First-principles data

Q: What does HSE06 give for the (100) facet of AlZnCa6 (#139) (10.5 Å thick layer)?
A: The density of states within about 0.2 eV of the Fermi level is 0.552 states/eV per atom.

Task: estimate the PBEsol result for the (10-10) facet of AlAg5 (#164) (10.0 Å thick layer).
Answer: density of states within about 0.2 eV of the Fermi level 0.294 states/eV per atom